Simulation summary

* Ti$_{2}$W$_{2}$S$_{7}$Se in P3m1, no. 156, -1.5% biaxial strain in the (0001) plane: rVV10 (remark: without LO-TO splitting) top zone-centre optical mode 405 cm^-1
* Pb$_{3}$S$_{2}$Se in P$\bar{3}$m1, no. 164: PET-MAD-S 1.6 (machine-learned potential) (remark: without LO-TO splitting) top zone-centre optical mode 224 cm^-1